Crystal, Case, Theory, Remark, Adsorption energy difference from the bare surface (positive if weaker) [eV]
MoO2I2 adsorbed on Mo(321) with a precoverage of 12.6 NH nm⁻², supercell area of 1.11 nm², optB88-vdW//rev-vdW-DF2, the same calculation in rev-vdW-DF2 missed its lab check on clean surfaces; it may split as it lands; the clean surface was searched harder than the layer, 2.76
Ru(Me-amd)2(CO)2 adsorbed on Ru(0001) precovered with 4.4 C2H5 per nm², "1.59 nm² cell, Me-amd: N,N'-dimethylacetamidinate", r2SCAN+rVV10//rev-vdW-DF2, "the same calculation in rev-vdW-DF2 missed its lab check on clean surfaces; the layer rearranges into a higher form than its reference, and a lower one may exist; the search may have missed a lower arrangement of the layer; it binds differently on the clean surface", 2.98